Compound	Symmetry	Functional	Hf 5d contribution to N(EF) in states per eV per Hf atom	Zr 4d contribution to N(EF) in states per eV per Zr atom	N 2p contribution to N(EF) in states per eV per N atom
HfZr₅N₃	No. 65	r²SCAN	0.48	0.55	0.085